DFT results

According to r²SCAN, LiCa4Rh3H12 (Im-3m) has a phonon-limited resistivity at 300 K along the most conductive direction (r2SCAN) of 7.25 μΩ·cm, a resistivity anisotropy ρ$_{max}$/ρ$_{min}$ (r2SCAN) of 1, a phonon-limited resistivity at 77 K from the Ziman formula (r2SCAN) of 0.55 μΩ·cm, a phonon-limited temperature coefficient of resistivity α (300 K) of 0.618 % per K, an electron transport lifetime τ$_{tr}$ at 300 K (Drude model, r2SCAN) of 34.0 fs and a r2SCAN plasma frequency of 4.46 eV.
According to the Bethe-Salpeter equation (on r²SCAN's bands), VAgCaO$_{4}$ (Cmcm, no. 63) has a Bethe-Salpeter binding energy E$_{b}$ of the first singlet exciton of 0.984 eV, an energy separation from S$_{1}$ to the first bright excitonic state of 174 meV, a first bright exciton's total oscillator strength of 0.71 per nm³, a lowest bright exciton oscillator strength for optimally polarised light of 2.1 per nm³ and a ΔE$_{ST}$ of 95.8 meV.
At the PBEsol level, SrIn4 (I4/mmm) (wavelength: 300, thickness: 10) shows a b* of -4, a CIE 1976 a,b chroma of 5, a flat-surface solar absorptance of 33 %, a daylight transmittance at a film thickness of 10 nm of 12 %, a width of the hyperbolic energy window of 0.20 eV and a reflectance difference between polarizations at 300 nm of 1 points.
According to r²SCAN, PtRhLa$_{2}$P$_{2}$ (P$\bar{6}$m2, no. 187) has a ρ$_{calc}$ of 8.38 g/cc, an energy above the lowest-energy combination of other phases of 16 meV atom⁻¹ and a DOS at E$_{F}$ of 0.31 per eV per atom.
At the a learned potential, Reuss's bound at 300 K, on a structure that the potential relaxed and DFT didn't level, Y2WOs3Al8 (Cmcm) shows a bulk modulus in the Reuss approximation at 300 K computed with a machine-learned force field of 133.3 GPa.
According to r²SCAN, BaLiPO$_{4}$ (P31c, no. 159) has a formation energy from the elements of -2.93 eV per atom.
At the r²SCAN level, NiSrNaGe (Cmcm, no. 63) shows a ρ$_{calc}$ of 3.45 g/cc, an energy above the lowest-energy combination of other phases of 58 meV atom⁻¹, a cohesion energy of 3.21 eV per atom and a DOS at E$_{F}$ of 0.51 per eV per atom.
At the r²SCAN level, UNa$_{2}$O$_{4}$ (Pbam, no. 55) (temperature: 300) shows a lattice contribution to the thermal conductivity at 300 K, maximized over direction (Boltzmann equation, r2SCAN functional) of 7.89 W/m-K, a smallest principal value of the lattice thermal conductivity tensor at 300 K calculated with the r²SCAN functional of 2.21 W/m-K, a κ$_{ph}$ anisotropy (most conductive over least conductive direction) at T = 300 K in r2SCAN of 3.6, an average lattice thermal conductivity κ$_{L}$ at 300 K without isotope scattering (Boltzmann transport equation, r2SCAN) of 4.13 W/m-K, a mean phonon Γ/ω (r2SCAN, 300 K) of 3.5 % and a Wigner coherence term as a fraction of the total lattice thermal conductivity at 300 K (r2SCAN, Boltzmann transport) of 7 %.
At the r²SCAN level, AgScS2 (R-3m) shows a static k value of 29.8.
At the r²SCAN+rVV10 level, Cs2PbClF3 (I4mm) shows a net magnetization of 0.00 Bohr magnetons per atom.
According to r²SCAN, YB3O6 (P-6m2) (remark: without LO-TO splitting) has a highest Γ-point phonon frequency of 1539 cm⁻¹.
At the r²SCAN+rVV10 level, ScAcO$_{3}$ (R3m, no. 160) shows a lowest optic-mode frequency ω$_{opt}$,min of 120 cm⁻¹, a top of the phonon spectrum at Γ with the LO–TO correction applied of 692 cm⁻¹, a summed width of the hyperbolic frequency windows of 348 cm⁻¹ and an ω$_{min}$ of the polar optical modes of 166 cm⁻¹.